According to HSE, AsNSr₃ (space group Cmcm) has a calculated lowest direct bandgap of 0.56 eV.

At the r²SCAN level, CsLaMo₂O₈ (space group P4/nnc) shows a ΔEf of -2.64 eV atom⁻¹.

According to r²SCAN, AgCs₄GaTe₄ (space group I222) has a volume of 44.6 Å³/atom.

According to r²SCAN, Pt5InSi (space group P4/mmm) has an electron-phonon resistivity at 300 K of 15.7 uOhm cm.

According to r²SCAN, PbSiP (space group P-3m1) has a signed spin polarisation of the current (majority +, minority −) of 0.0 %, a lowest intraband plasma frequency over all polarization directions of 0.66 eV, a free-carrier plasma frequency along the direction where it is highest of 5.04 eV, a ρλ of 26.4 10⁻¹⁶ Ω m², a product of bulk resistivity and mean free path along the most favourable axis of 18.0 10⁻¹⁶ Ω m² and a resistivity–mean free path product along the least favorable axis of 437.9 10⁻¹⁶ Ω m².

At the r2SCAN+rVV10 level, ZrIBr (space group Pnma) shows an electron effective mass in the lightest direction of 0.418 mₑ, a largest principal value of the conduction-band effective mass tensor of 28.769 mₑ, a m*_DOS,e of 6.414 mₑ, an energy of the next band above the CBM at the same k-point, relative to the CBM of 0.00 eV, a hole effective mass in the lightest direction of 0.829 mₑ and a hole effective mass in the heaviest direction of 1.359 mₑ.

At the HSE level, K₂Mg₃P₄Si (space group C222) shows a calculated band gap of 1.99 eV.

According to r2SCAN+rVV10, K3SnTe3 (space group C2/m) has a ρ of 3.70 g/cm^3, a formation energy ΔEcp relative to the most competing phases of 6 meV/atom and an atomization energy per atom of 2.94 eV atom⁻¹. In the lab, K3SnTe3 (monoclinic) shows a density of 3.66 g/cm³ (X-ray density).

At the GGA-PBE level, Ga₂GeW (space group P4₂/mnm) shows a volume of 19.8 Å³/atom.

At the r2SCAN+rVV10 level, cesium metatitanate (Cs₂TiO₃) (space group Cmce) shows a calculated band gap of 4.45 eV.

At the r²SCAN level, HLaRhSi (space group P4/nmm) shows a ΔEf of -1.00 eV atom⁻¹.

According to at 0 K, r2SCAN, RaNbO3F (space group Cmc21) has a largest component of the clamped Pockels tensor of 5.06 pm/V, a maximum clamped electro-optic figure of merit n³r of 36.9 pm/V and a maximum ratio of clamped n³r to the dielectric constant in the field direction of 1.83 pm/V.

At the optB86b-vdW level, As₃SbTe₆ (space group P3m1) shows a ΔEf of -0.02 eV atom⁻¹.

According to r²SCAN, the (001) surface of γ-MgH2 (space group Pbcn) has a surface energy per unit area of 0.69 J/m2.

According to r²SCAN, calcium indate (CaIn₂O₄) (space group C2/m) has a ρ of 5.55 g/cm^3, a formation energy ΔEcp relative to the most competing phases of 59 meV/atom and an atomization energy per atom of 4.81 eV atom⁻¹.

At the r2SCAN+rVV10 level, YGaI (space group P-3m1) shows an E_exfol of 14.6 meV/Å^2.